L12 Pt3Al: theory against experiment

Lattice constant a
- calculated, GGA-PBEsol: 3.872 Å
- calculated, r²SCAN: 3.889 Å
- calculated, GGA-PBE: 3.917 Å
- experiment: 3.876 Å (Cu3Au type)
- experiment: 3.877 Å (L1_2)